Calculated properties

Crystal  System  Theory  Remark  Result
indium zinc oxide (amorphous, 1 In per 2 Zn)  O atom (bonded to 4 Zn; 3.11 Å from the defect) at interstitial H (charge -1; as H on metal; nearest metals Zn at 1.6 Å, In at 2.2 Å, Zn at 2.4 Å, Zn at 3.1 Å and In at 3.3 Å)  LAK on r2SCAN geometries  such values missed their lab check; a learned potential made the glass; usually not the lowest form at this charge  nuclear quadrupole coupling constant C_Q of ¹⁷O 2.59 MHz
indium zinc oxide (amorphous, 5 In per 1 Zn)  O atom (bonded to 3 In and 1 Zn; 3.71 Å from the defect) at interstitial H (charge -1; as H on metal; nearest metals In at 1.9 Å, In at 2.0 Å, In at 2.8 Å, Zn at 3.0 Å and In at 3.2 Å)  DFT-r2SCAN  such values missed their lab check; a learned potential made the glass; usually not the lowest form at this charge; includes a lasting rearrangement of the glass  nuclear quadrupole coupling constant C_Q of ¹⁷O 1.98 MHz; electric field gradient asymmetry parameter 0.72
indium zinc oxide (amorphous, 1 In per 3 Zn)  O atom (bonded to 1 In and 3 Zn; 3.80 Å from the defect) at an O vacancy holding two H (charge +2; as one H on metal and a hydroxyl; the missing O was bonded to 3 In and 1 Zn; nearest metals Zn at 1.7 Å, In at 2.0 Å, In at 2.6 Å, In at 3.0 Å and In at 3.6 Å)  HSE06 on r2SCAN geometries  such values missed their lab check; a learned potential made the glass  nuclear quadrupole coupling constant C_Q of ¹⁷O -2.16 MHz
amorphous In-Ga-Zn-O (In:Ga:Zn = 5:1:6)  O atom (bonded to 2 In and 2 Zn; 3.62 Å from the defect) at two interstitial H from a split H2 (charge 0; as one H on metal and a hydroxyl; the metals nearest to either H are Zn at 1.7 Å, Zn at 1.8 Å, In at 2.7 Å, Zn at 2.7 Å and Zn at 2.7 Å)  HSE06 on r2SCAN geometries  such values missed their lab check; a learned potential made the glass  nuclear quadrupole coupling constant C_Q of ¹⁷O -2.01 MHz
gallium zinc oxide (amorphous, 1 Ga per 5 Zn)  O atom (bonded to 1 Ga and 3 Zn; to 1 Ga and 2 Zn without the defect; 3.11 Å from the defect) at interstitial H (charge -1; as a hydroxyl; nearest metals Zn at 2.3 Å, Zn at 2.4 Å, Zn at 2.6 Å, Ga at 2.6 Å and Zn at 2.6 Å)  DFT-r2SCAN  such values missed their lab check; a learned potential made the glass; metals trap two of the electrons, and in HSE06 such forms are almost never as stable as charge +1; includes a lasting rearrangement of the glass  nuclear quadrupole coupling constant C_Q of ¹⁷O -2.09 MHz; electric field gradient asymmetry parameter 0.38
amorphous In-Ga-Zn-O (In:Ga:Zn = 4:2:3)  O atom (bonded to 3 In and 1 Zn; 2.89 Å from the defect) at an O vacancy holding one H (charge -1; as H on metal; the missing O was bonded to 1 In, 1 Ga and 2 Zn; nearest metals Zn at 1.6 Å, Ga at 1.7 Å, Zn at 2.0 Å, In at 2.6 Å and Zn at 3.2 Å)  LAK on r2SCAN geometries  such values missed their lab check; a learned potential made the glass; it may ionize in a larger cell; metals trap two of the electrons, and in HSE06 such forms are almost never as stable as charge +1; the sign means little, as η is near 1  nuclear quadrupole coupling constant C_Q of ¹⁷O 1.92 MHz
indium gallium oxide (amorphous, 1 In per 5 Ga)  O atom (bonded to 1 In and 3 Ga; 3.19 Å from the defect) at an O vacancy (charge 0; the missing O was bonded to 3 Ga; nearest metals Ga at 1.5 Å, Ga at 2.0 Å, Ga at 2.1 Å, In at 3.5 Å and Ga at 3.7 Å)  HSE06 on r2SCAN geometries  such values missed their lab check; a learned potential made the glass  nuclear quadrupole coupling constant C_Q of ¹⁷O -2.37 MHz
amorphous InGaZnO4  O atom (bonded to 1 In, 1 Ga and 1 Zn; 3.94 Å from the defect) at an O vacancy (charge +2; the missing O was bonded to 4 Zn; nearest metals Zn at 2.3 Å, Zn at 2.4 Å, Zn at 2.4 Å, Zn at 3.3 Å and Zn at 3.4 Å)  LAK on r2SCAN geometries  such values missed their lab check; a learned potential made the glass  nuclear quadrupole coupling constant C_Q of ¹⁷O 4.36 MHz